* trigonal CsTiO6I in P312, no. 149, (11-20) face, film thickness 7.8 Å: r2SCAN+D3(BJ) ionization potential 7.75 eV
* rhombohedral Ba6IrPt in R-3, no. 148, (11-20) face, film thickness 11.4 Å: optB88-vdW work function 1.02 eV
* monoclinic Y2OsNiSi4 in Pm, no. 6: r2SCAN+rVV10 density of states within about 0.4 eV of the Fermi level 0.435 states/eV per atom
* ZrNb2MoN4 in P3m1, (11-20) surface, 7.5 Å film: DFT (PBEsol) density of states within about 0.2 eV of the Fermi level 0.508 states/eV per atom
* monoclinic ordered Al0.625Ga0.375P0.5As0.5 in Cm, no. 8: r2SCAN meta-GGA volume 22.1 Å³/atom
* SrAsH in P21/m, Si substituting for As, 1 in 16: BEEF-vdW calculated widest gap near the Fermi level 0.361 eV, calculated gap between filled and empty levels 0.000 eV
* SrAu2Ag2 in I4/mmm: SevenNet-l3i5 (machine-learned potential) shear modulus (Hill average) 17.03 GPa, Young's modulus (Hill average) 47.13 GPa, elastic constant C11 73.85 GPa, elastic constant C12 60.04 GPa, elastic constant C13 59.43 GPa, elastic constant C33 116.8 GPa
* hexagonal TiCoSn in P6_3/mmc, no. 194: r2SCAN meta-GGA density of states within about 0.4 eV of the Fermi level 0.844 states/eV per atom
* rhombohedral MoPd2 in R-3m, no. 166, (0001) face, film thickness 6.7 Å: r2SCAN meta-GGA surface energy 1.18 J/m2
* monoclinic CaY2HfP4 in P2/m, no. 10, Sc atom occupying a Hf lattice site, substituted fraction x = 1/4: PET-OMAD-S (machine-learned potential) substitution energy 0.08 eV
* tetragonal Sr2SbBr in I4_1/amd, no. 141, (0 0 1) face, film thickness 10.0 Å: HSE06 hybrid DFT calculated band gap 1.77 eV
* Li2TaO3 in C2/m: SevenNet-0 (machine-learned potential) (remark: without LO-TO splitting) highest zone-center phonon 680 cm-1
* Fe13Ge3 in Pm-3m, Bi substituting for Fe (site 2 of 4), 1 in 26: SevenNet-0 (machine-learned potential) substitution energy 1.84 eV
* monoclinic lutetium vanadate in C2/c, no. 15, Ir atom occupying a vanadium lattice site, substituted fraction x = 1/4: r2SCAN meta-GGA net spin moment of the cell 1.999 μB, largest spin moment on one atom 1.104 μB
* rhombohedral Na3InCl6 in R3, no. 146, neutral antisite In on the Na sublattice (site 3 of 3), periodic cell with 30 atoms: HSE06 hybrid DFT calculated widest gap near the Fermi level 3.309 eV, calculated gap between filled and empty levels 3.309 eV
* monoclinic Ga3B5In4P8As4 in C2, no. 5: DFT (PBEsol) volume 18.3 Å³/atom